Within transition-state theory on r²SCAN+rVV10, the reaction GaCH3* → Ga* + CH3* (decomposition of an adsorbed fragment; the group's CH3 moves to a surface Ge atom that is two bonds from its site) bridging the two atoms of one dimer (Ge and Ge) on otherwise clean Si(001)-(2×1) with all first-layer atoms being Ge (cell cross-section 2.36 nm² parallel to the surface) (remark: this method missed its lab check on barriers; the surface rearranged as it relaxed) is found to have a log10 of the rate constant in s⁻¹ from the start of the path at 400 °C of 5.8, a log10 of the rate constant in s⁻¹ from the start of the path at 600 °C of 7.4, a log10 of the rate constant in s⁻¹ from the start of the path at 800 °C of 8.4 and a log10 of the rate constant in s⁻¹ from the start of the path at 1000 °C of 9.1.
Within transition-state theory on ωB97M-V//r²SCAN+rVV10, the reaction O-H* + ZrCl4 → O-ZrCl3* + HCl (first ligand exchange) on Ge(100)-(2×1), with one OH and one H on each dimer, and every OH on the same side of the row (1.28 nm² cell) (remark: r2SCAN+rVV10 missed its lab check on barriers) is found to have a log₁₀ of the first-order rate constant for reaction from the adsorbed state, in s⁻¹, at 100 °C of 1.5, a log₁₀ of the first-order rate constant for reaction from the adsorbed state, in s⁻¹, at 200 °C of 3.9, a log₁₀ of the first-order rate constant for reaction from the adsorbed state, in s⁻¹, at 300 °C of 5.5 and a log₁₀ of the first-order rate constant for reaction from the adsorbed state, in s⁻¹, at 400 °C of 6.6.
The reaction O-H* + AlCl3 → O-AlCl2* + HCl (first ligand exchange) on hydroxylated α-cristobalite SiO₂(101) with 4.9 single silanols per nm² (cell cross-section 1.63 nm² parallel to the surface) was studied in transition-state theory on r²SCAN+rVV10 (remark: this method missed its lab check on barriers; a lower path may exist), where its log₁₀ of the first-order rate constant for reaction from the adsorbed state, in s⁻¹, at 100 °C equals 3.9, its log₁₀ of the first-order rate constant for reaction from the adsorbed state, in s⁻¹, at 200 °C equals 5.6, its log₁₀ of the first-order rate constant for reaction from the adsorbed state, in s⁻¹, at 300 °C equals 6.7 and its log₁₀ of the first-order rate constant for reaction from the adsorbed state, in s⁻¹, at 400 °C equals 7.5.
The reaction SiHCl3(g) → SiHCl2* + Cl* (dissociative adsorption) at two bonded surface atoms (bare Si and bare Si) on hydrogen-passivated silicon (110) surface outside the reaction site (cell cross-section 1.25 nm² parallel to the surface) was studied in transition-state theory on HSE06-D3(BJ)//r²SCAN+rVV10 (remark: r2SCAN+rVV10 missed its lab check on barriers), where its log₁₀ of the first-order rate constant for reaction from the adsorbed state, in s⁻¹, at 800 °C equals 10.9 and its log₁₀ of the first-order rate constant for reaction from the adsorbed state, in s⁻¹, at 1000 °C equals 11.0.
The reaction O-H* + ZnEt2 → O-ZnEt* + C2H6 (first ligand exchange) on hydroxylated monoclinic HfO2(-111), with 2.3 terminal OH and 2.3 bridging OH per nm² (1.31 nm² cell) was studied in transition-state theory on ωB97M-V//r²SCAN+rVV10 (remark: r2SCAN+rVV10 missed its lab check on barriers; a higher saddle may lie on the way), where its log₁₀ of the first-order rate constant for reaction from the adsorbed state, in s⁻¹, at 100 °C equals -1.4, its log₁₀ of the first-order rate constant for reaction from the adsorbed state, in s⁻¹, at 200 °C equals 1.6, its log₁₀ of the first-order rate constant for reaction from the adsorbed state, in s⁻¹, at 300 °C equals 3.7 and its log₁₀ of the first-order rate constant for reaction from the adsorbed state, in s⁻¹, at 400 °C equals 5.1.